{"compound": "LiYGe2Se4", "space_group": "Cm", "method": "MPB, on r²SCAN with the gap of HSE06", "minimum pitch between two waveguides at 1310 nm [nm]": 711}
{"compound": "SnHf₄Pt₅S₂₀", "space_group": "C2/m", "method": "MPB, on r²SCAN+rVV10 with the gap of HSE06", "minimum pitch between two waveguides at 1310 nm [nm]": 903}
{"compound": "Cu₃YS₃", "space_group": "R3̄", "method": "MPB, on r²SCAN with the gap of HSE06", "minimum pitch between two waveguides at 1310 nm [nm]": 1111}
{"compound": "Al₆GaSb₇", "space_group": "R3m", "method": "MPB, on r²SCAN with the gap of HSE06", "minimum pitch between two waveguides at 1310 nm [nm]": 919}
{"compound": "TiZn₂Ba₂N₄", "space_group": "P4₂/mcm", "method": "MPB, on r²SCAN+rVV10 with the gap of HSE06", "minimum pitch between two waveguides at 1310 nm [nm]": 1434}
{"compound": "YSb₃Se₆", "space_group": "Pmn2₁", "method": "MPB, on r²SCAN with the gap of HSE06", "minimum pitch between two waveguides at 1310 nm [nm]": 812}
{"compound": "WB₂S₄", "space_group": "P3m1", "method": "MPB, on r²SCAN+rVV10 with the gap of HSE06", "minimum pitch between two waveguides at 1310 nm [nm]": 1005}
{"compound": "chalcopyrite GaAlAs2", "space_group": "I-42d", "method": "MPB, on r²SCAN with the gap of HSE06", "minimum pitch between two waveguides at 1310 nm [nm]": 1001}